Calculated properties

Compound & Space group & Case & Functional & Remark & Result \\
\hline
CuAu-ordered InGaP2 & P-4m2 & +0.5% uniaxial strain along [001] & r²SCAN & - & volume per atom 22.9 Å3/atom \\
Pb2ZnO2Cl2 & C2/m, #12 & - & r2SCAN+rVV10 & - & hole effective mass (harmonic mean over directions) 1.042 mₑ \\
Cs2SrZnBi2 & P-4m2, #115 & - & HSE & - & calculated electronic band gap 0.58 eV \\
Cd2Sc3InO8 & R-3m, #166 & -3.6% isotropic strain within the (0001) plane & revM11 & - & calculated electronic band gap 9.68 eV \\
Sc3Zr2TiCo6 & Cmmm, #65 & - & PET-OMat-S (machine-learned potential) & without LO-TO splitting & top zone-centre optical mode 281 cm⁻¹ \\
Ba2RuZnO6 & Fm-3m & +2% uniaxial strain along [111] & GGA-PBEsol & not the ground state; without LO-TO splitting & top zone-centre optical mode 708 cm⁻¹ \\
Ca2La2O2S3 & C2/m, #12 & - & MGGAC & doubtful & hole effective mass (harmonic mean over directions) 1.132 mₑ \\
Cd3Se2Te & I-4m2, #119 & - & GGA-PBEsol & - & calculated density 5.716 g/cm^3; nearest-neighbor distance averaged over all atoms 2.675 Å; lattice parameter a 4.413 Å; length of lattice vector c 18.58 Å; average Cd-site bond length (4 nearest neighbors) 2.697 Å \\
CsBrF2 & Pnnm, #58 & - & DFT-LDA & - & volume per atom 24.8 Å3/atom \\
GaAlB2N4 & R3m, #160 & +2% (0001) biaxial strain, out-of-plane dimension fixed & BLYP & - & strain-induced change in total energy 10.71 meV per atom; average of the two in-plane principal stresses (tension taken as positive) 9.528 GPa \\
Y2NS & P63/mmc, #194 & at the lattice parameters of Sc2NS & GGA-PBEsol & - & electronic density of states near the Fermi level (within about 0.2 eV) 0.290 states/eV per atom \\
MnPd2 & C2/m & - & SevenNet-0 (machine-learned potential) & not the ground state & heat of formation -0.20 eV/atom \\
MgCd4S5 & R3m & -3.6% biaxial strain in the (11-20) plane, other dimensions held & GGA-PBEsol & without LO-TO splitting & top zone-centre optical mode 398 cm⁻¹ \\
HfPdCuIn & F-43m, #216 & - & HISS & - & calculated electronic band gap 0.00 eV \\
dicobalt carbide & Pnnm, #58 & -1.5% isotropic strain within the (001) plane & GGA-PBEsol & - & lowest ω_opt(Γ) (< 0 if imaginary) 160.5 cm⁻¹ \\
WPt5 & P2/m & - & HSEsol & - & electronic density of states near the Fermi level (within about 0.4 eV) 0.600 states/eV per atom \\